Calculated properties

With MACE-MPA-0 (machine-learned potential), we obtain for In2SrP2 [P63/mmc] (ε_[0001] = -3%, uniaxial) an energy relative to the unstrained structure of 5.980 meV/atom and a stress along the uniaxial loading direction (positive for tension) of -2.335 GPa.